formula; symmetry; case; theory; remark; result
B20 RhSi; P2_13; r2SCAN-optimized geometry; r²SCAN+SOC + Boltzmann transport with a constant mean free path; "the same calculation in r2SCAN missed its lab check; the mean Hall coefficient's sign depends on the scattering that is assumed"; ordinary Hall coefficient R0 in the weak-field limit at 295 K (negative for electron-like carriers) -0.112 ×10⁻¹⁰ m³/C
Ca2MgPt2; Immm; r2SCAN structure, axes a < b < c; r²SCAN+SOC + Boltzmann transport with a constant relaxation time; "the same calculation in r2SCAN missed its lab check on Hall coefficients for a constant mean free path; a component's sign depends on the scattering that is assumed"; "low-field Hall coefficient R0 for H ∥ a at T = 295 K -1.14 ×10⁻¹⁰ m³/C; ordinary RH (B ∥ b, B → 0, 295 K) -1.74 ×10⁻¹⁰ m³/C; low-field ordinary Hall coefficient RH at 295 K for B ∥ c -1.63 ×10⁻¹⁰ m³/C; ordinary ⟨RH⟩ (295 K, B → 0, orientation average) -1.50 ×10⁻¹⁰ m³/C"
L21 AlNbRu2; -; -; RPBE + Boltzmann transport with electron-phonon scattering; "the same calculation in r2SCAN missed its lab check on Hall coefficients for a constant mean free path; it has a gap, or nearly one, in some functional, so may be no metal; may not be converged"; "ordinary Hall coefficient R0 in the weak-field limit at 295 K (negative for electron-like carriers) -7.00 ×10⁻¹⁰ m³/C; μ_Hall (T = 295 K, e-ph scattering only) 19 cm²/(V s)"
orthorhombic B4Cr; Immm; structure optimized with r2SCAN, axes chosen so that c > b > a; PBEsol + Boltzmann transport with a constant relaxation time; "the same calculation in r2SCAN missed its lab check on Hall coefficients for a constant mean free path; the lattice has imaginary phonons at 295 K in one or more functionals; so anisotropic that a polycrystal's value can lie far from the mean"; "low-field Hall coefficient R0 for H ∥ a at T = 295 K 8.07 ×10⁻¹⁰ m³/C; ordinary RH (B ∥ b, B → 0, 295 K) -2.29 ×10⁻¹⁰ m³/C; low-field ordinary Hall coefficient RH at 295 K for B ∥ c -14.2 ×10⁻¹⁰ m³/C; ordinary ⟨RH⟩ (295 K, B → 0, orientation average) -2.82 ×10⁻¹⁰ m³/C"
sylvanite AgAuTe4; -; relaxed using the r2SCAN functional, b the shortest axis and c the longest; r²SCAN + Boltzmann transport with a constant mean free path; "this method missed its lab check; without dispersion, so weakly bound layers or chains may lie too far apart; its Fermi surface is small, so slight doping could change this greatly; it has a gap, or nearly one, in some functional, so may be no metal; the bands' parts of the mean Hall coefficient nearly cancel, so unequal scattering could change even its sign; so anisotropic that a polycrystal's value can lie far from the mean"; ordinary ⟨RH⟩ (295 K, B → 0, orientation average) 168 ×10⁻¹⁰ m³/C
ε-H2Zr; -; r2SCAN-optimized geometry; PBEsol + Boltzmann transport with a constant relaxation time; the same calculation in r2SCAN missed its lab check on Hall coefficients for a constant mean free path; "low-field Hall coefficient R0 for H ∥ a at T = 295 K -4.24 ×10⁻¹⁰ m³/C; low-field ordinary Hall coefficient RH at 295 K for B ∥ c -11.5 ×10⁻¹⁰ m³/C; ordinary ⟨RH⟩ (295 K, B → 0, orientation average) -6.67 ×10⁻¹⁰ m³/C"
tetragonal InLa2Pd2; P4/mbm; r2SCAN-optimized geometry; PBEsol + Boltzmann transport with a constant relaxation time; "the same calculation in r2SCAN missed its lab check on Hall coefficients for a constant mean free path; the mean Hall coefficient's sign depends on the scattering that is assumed"; "low-field Hall coefficient R0 for H ∥ a at T = 295 K -1.65 ×10⁻¹⁰ m³/C; low-field ordinary Hall coefficient RH at 295 K for B ∥ c -0.279 ×10⁻¹⁰ m³/C; ordinary ⟨RH⟩ (295 K, B → 0, orientation average) -1.19 ×10⁻¹⁰ m³/C"
trigonal CoTe2; P-3m1; r2SCAN-optimized geometry; PBEsol + Boltzmann transport with a constant relaxation time; "the same calculation in r2SCAN missed its lab check on Hall coefficients for a constant mean free path; without dispersion, so weakly bound layers or chains may lie too far apart; so anisotropic that a polycrystal's value can lie far from the mean"; "low-field Hall coefficient R0 for H ∥ a at T = 295 K 1.68 ×10⁻¹⁰ m³/C; low-field ordinary Hall coefficient RH at 295 K for B ∥ c 2.31 ×10⁻¹⁰ m³/C; ordinary ⟨RH⟩ (295 K, B → 0, orientation average) 1.89 ×10⁻¹⁰ m³/C"
orthorhombic InSr; Fdd2; r²SCAN geometry, c < a < b setting; PBEsol + Boltzmann transport with a constant relaxation time; "the same calculation in r2SCAN missed its lab check on Hall coefficients for a constant mean free path; so anisotropic that a polycrystal's value can lie far from the mean"; "low-field Hall coefficient R0 for H ∥ a at T = 295 K -10.7 ×10⁻¹⁰ m³/C; ordinary RH (B ∥ b, B → 0, 295 K) 2.66 ×10⁻¹⁰ m³/C; low-field ordinary Hall coefficient RH at 295 K for B ∥ c -36.1 ×10⁻¹⁰ m³/C; ordinary ⟨RH⟩ (295 K, B → 0, orientation average) -14.7 ×10⁻¹⁰ m³/C"
MoSi2-type PdZr2; I4/mmm; r2SCAN-optimized geometry; LAK + Boltzmann transport with a constant mean free path; the same calculation in r2SCAN missed its lab check; "low-field Hall coefficient R0 for H ∥ a at T = 295 K 2.56 ×10⁻¹⁰ m³/C; low-field ordinary Hall coefficient RH at 295 K for B ∥ c -0.867 ×10⁻¹⁰ m³/C; ordinary ⟨RH⟩ (295 K, B → 0, orientation average) 1.41 ×10⁻¹⁰ m³/C"
face-centered cubic Rh; -; r2SCAN-optimized geometry; r²SCAN+SOC + Boltzmann transport with a constant mean free path; the same calculation in r2SCAN missed its lab check; ordinary Hall coefficient R0 in the weak-field limit at 295 K (negative for electron-like carriers) 0.003 ×10⁻¹⁰ m³/C
B11 AuTi; -; r2SCAN-optimized geometry; PBEsol + Boltzmann transport with a constant mean free path; "the same calculation in r2SCAN missed its lab check; so anisotropic that a polycrystal's value can lie far from the mean"; "low-field Hall coefficient R0 for H ∥ a at T = 295 K 0.486 ×10⁻¹⁰ m³/C; low-field ordinary Hall coefficient RH at 295 K for B ∥ c 0.853 ×10⁻¹⁰ m³/C; ordinary ⟨RH⟩ (295 K, B → 0, orientation average) 0.609 ×10⁻¹⁰ m³/C"
hexagonal Al9Ni2Sr; P6/mmm; r2SCAN-optimized geometry; r²SCAN + Boltzmann transport with a constant mean free path; "this method missed its lab check; the mean Hall coefficient's sign depends on the scattering that is assumed; the bands' parts of the mean Hall coefficient nearly cancel, so unequal scattering could change even its sign"; "low-field Hall coefficient R0 for H ∥ a at T = 295 K -1.47 ×10⁻¹⁰ m³/C; low-field ordinary Hall coefficient RH at 295 K for B ∥ c -1.38 ×10⁻¹⁰ m³/C; ordinary ⟨RH⟩ (295 K, B → 0, orientation average) -1.44 ×10⁻¹⁰ m³/C"
γ-CuTi; -; r2SCAN-optimized geometry; r²SCAN + Boltzmann transport with a constant mean free path; "this method missed its lab check; a component's sign depends on the scattering that is assumed"; "low-field Hall coefficient R0 for H ∥ a at T = 295 K 1.39 ×10⁻¹⁰ m³/C; low-field ordinary Hall coefficient RH at 295 K for B ∥ c 0.218 ×10⁻¹⁰ m³/C; ordinary ⟨RH⟩ (295 K, B → 0, orientation average) 1.00 ×10⁻¹⁰ m³/C"
monoclinic Bi2Ni; C2/m; structure optimized with r2SCAN, axes chosen so that a > c > b; HSE06 + Boltzmann transport with a constant relaxation time; "the same calculation in r2SCAN missed its lab check on Hall coefficients for a constant mean free path; the mean Hall coefficient's sign depends on the scattering that is assumed"; ordinary ⟨RH⟩ (295 K, B → 0, orientation average) -0.502 ×10⁻¹⁰ m³/C
tetragonal Ga3Rh; P4_2/mnm; r2SCAN-optimized geometry; HSE06 + Boltzmann transport with a constant relaxation time; "the same calculation in r2SCAN missed its lab check on Hall coefficients for a constant mean free path; a component's sign depends on the scattering that is assumed"; "low-field Hall coefficient R0 for H ∥ a at T = 295 K -0.488 ×10⁻¹⁰ m³/C; low-field ordinary Hall coefficient RH at 295 K for B ∥ c -35.8 ×10⁻¹⁰ m³/C; ordinary ⟨RH⟩ (295 K, B → 0, orientation average) -12.3 ×10⁻¹⁰ m³/C"
Lu5Si3C; P63/mcm; r2SCAN structure; r²SCAN+SOC + Boltzmann transport with a constant mean free path; "the same calculation in r2SCAN missed its lab check; a component's sign depends on the scattering that is assumed; so anisotropic that a polycrystal's value can lie far from the mean"; "low-field Hall coefficient R0 for H ∥ a at T = 295 K 11.4 ×10⁻¹⁰ m³/C; low-field ordinary Hall coefficient RH at 295 K for B ∥ c -6.55 ×10⁻¹⁰ m³/C; ordinary ⟨RH⟩ (295 K, B → 0, orientation average) 5.42 ×10⁻¹⁰ m³/C"
boron carbide (B13C2); -; r2SCAN-optimized geometry; LAK + Boltzmann transport with a constant mean free path; the same calculation in r2SCAN missed its lab check; "low-field Hall coefficient R0 for H ∥ a at T = 295 K 1.25 ×10⁻¹⁰ m³/C; low-field ordinary Hall coefficient RH at 295 K for B ∥ c 2.09 ×10⁻¹⁰ m³/C; ordinary ⟨RH⟩ (295 K, B → 0, orientation average) 1.53 ×10⁻¹⁰ m³/C"
orthorhombic Al2Au3Sr; Pnma; structure optimized with r2SCAN, axes chosen so that a > c > b; PBEsol + Boltzmann transport with a constant mean free path; "the same calculation in r2SCAN missed its lab check; a component's sign depends on the scattering that is assumed"; "low-field Hall coefficient R0 for H ∥ a at T = 295 K -1.47 ×10⁻¹⁰ m³/C; ordinary RH (B ∥ b, B → 0, 295 K) -6.05 ×10⁻¹⁰ m³/C; low-field ordinary Hall coefficient RH at 295 K for B ∥ c -4.60 ×10⁻¹⁰ m³/C; ordinary ⟨RH⟩ (295 K, B → 0, orientation average) -4.04 ×10⁻¹⁰ m³/C"
tetragonal InNi2Ti2; P4_2/mnm; r2SCAN-optimized geometry; r²SCAN + Boltzmann transport with a constant relaxation time; "this method missed its lab check on Hall coefficients for a constant mean free path; so anisotropic that a polycrystal's value can lie far from the mean"; "low-field Hall coefficient R0 for H ∥ a at T = 295 K 3.80 ×10⁻¹⁰ m³/C; low-field ordinary Hall coefficient RH at 295 K for B ∥ c 7.36 ×10⁻¹⁰ m³/C; ordinary ⟨RH⟩ (295 K, B → 0, orientation average) 4.99 ×10⁻¹⁰ m³/C"
orthorhombic Ga3Hf2; Fdd2; r²SCAN geometry, c < a < b setting; HSE06 + Boltzmann transport with a constant relaxation time; the same calculation in r2SCAN missed its lab check on Hall coefficients for a constant mean free path; "low-field Hall coefficient R0 for H ∥ a at T = 295 K 2.11 ×10⁻¹⁰ m³/C; ordinary RH (B ∥ b, B → 0, 295 K) 0.633 ×10⁻¹⁰ m³/C; low-field ordinary Hall coefficient RH at 295 K for B ∥ c 6.05 ×10⁻¹⁰ m³/C; ordinary ⟨RH⟩ (295 K, B → 0, orientation average) 2.93 ×10⁻¹⁰ m³/C"
Y3Tl5; Cmcm; r2SCAN structure, axes b < a < c; r²SCAN + Boltzmann transport with a constant mean free path; "this method missed its lab check; a component's sign depends on the scattering that is assumed; the bands' parts of the mean Hall coefficient nearly cancel, so unequal scattering could change even its sign"; "low-field Hall coefficient R0 for H ∥ a at T = 295 K 1.51 ×10⁻¹⁰ m³/C; ordinary RH (B ∥ b, B → 0, 295 K) -5.86 ×10⁻¹⁰ m³/C; low-field ordinary Hall coefficient RH at 295 K for B ∥ c -3.37 ×10⁻¹⁰ m³/C; ordinary ⟨RH⟩ (295 K, B → 0, orientation average) -2.57 ×10⁻¹⁰ m³/C"
L21 Cu2InZr; -; r2SCAN-optimized geometry; r²SCAN+SOC + Boltzmann transport with a constant relaxation time; the same calculation in r2SCAN missed its lab check on Hall coefficients for a constant mean free path; ordinary Hall coefficient R0 in the weak-field limit at 295 K (negative for electron-like carriers) -2.42 ×10⁻¹⁰ m³/C
hexagonal GaGeSr; P6_3/mmc; r2SCAN-optimized geometry; r²SCAN + Boltzmann transport with a constant mean free path; "this method missed its lab check; the mean Hall coefficient's sign depends on the scattering that is assumed; the bands' parts of the mean Hall coefficient nearly cancel, so unequal scattering could change even its sign"; "low-field Hall coefficient R0 for H ∥ a at T = 295 K -1.62 ×10⁻¹⁰ m³/C; low-field ordinary Hall coefficient RH at 295 K for B ∥ c 4.52 ×10⁻¹⁰ m³/C; ordinary ⟨RH⟩ (295 K, B → 0, orientation average) 0.426 ×10⁻¹⁰ m³/C"